DFT results

Crystal  Functional  Remark  Result
the gas-phase reaction cyclo[C(CH2CH3)CH2CH2CHCHCH] → cyclo[C(CHCH3)CH2CHCHCHCH] + H2  CCSD(T)//PBE0-D3(BJ)  not checked against measurements  reaction enthalpy at 298 K 104.8 kJ/mol
gas-phase formation of ScHBr2 and SiH3SiH2Br from ScBr3 and Si2H6 via ligand exchange  r2SCAN-D4//ωB97X-D3(BJ)  not checked against measurements  enthalpy of reaction at 298 K 145.6 kJ/mol
gas-phase reaction NHNH → H2 + N2  rev-vdW-DF2//PBE0-D3(BJ)  not checked against measurements  reaction enthalpy at 298 K -177.8 kJ/mol
gas-phase reaction TiCl3(OiPr) → TiHCl3 + Me2CO  ωB97M-V//PBE0-D3(BJ)  not checked against measurements  reaction enthalpy at 298 K 233.7 kJ/mol; free energy change ΔG for the reaction at 298 K, 1 bar 182 kJ/mol; free energy change ΔG for the reaction at 500 K, 1 bar 145 kJ/mol; free energy change ΔG for the reaction at 700 K, 1 bar 109 kJ/mol